Simulation summary

compound; case; theory; remark; result
amorphous InGaZnO4 of low density (5.53 g/cm³); 96 O atoms, defect-free, quenched sample 6; r2SCAN meta-GGA; "such values missed their lab check; a learned potential made the glass"; "¹⁷O C_Q magnitude averaged over all sites 4.01 MHz; mean absolute value of C_Q (e²qQ/h) for ¹⁷O at the 56 sites bound to 3 metal centres 4.96 MHz; mean absolute value of C_Q (e²qQ/h) for ¹⁷O at the 39 sites bound to 4 metal centres 2.62 MHz"
amorphous In-Ga-Zn oxide (In:Ga:Zn = 2:1:1); defect-free; r²SCAN with semicore states; "such values missed their lab check; a learned potential made the glass"; "average magnitude of the ¹⁷O quadrupole coupling constant C_Q (mean of 7 melt-quenched structures) 3.55 MHz; mean ¹⁷O QCC magnitude (C_Q, lowest of 7 quenched configurations) 3.32 MHz; ¹⁷O ⟨abs(C_Q)⟩ (max over 7 quenched cells) 3.79 MHz; scatter (1σ) of the mean size of the quadrupole coupling C_Q of ¹⁷O (over 7 quenched samples) 0.18 MHz; mean size of the quadrupole coupling C_Q of ⁶⁷Zn (mean over 7 quenched samples) 23.4 MHz; mean size of the quadrupole coupling C_Q of ⁶⁷Zn (lowest of 7 quenched samples) 20.6 MHz"